| Formula | Space group | Method | Net moment [μB/atom] |
|---|---|---|---|
| LiMoO2 | P-1 | r²SCAN | 0.00 |
| TaWN | P4/nmm | r²SCAN | 0.00 |
| BeCO3 | Cc | HSE | 0.00 |
| Ti2H3 | Pn-3m | GGA-PBE | 0.00 |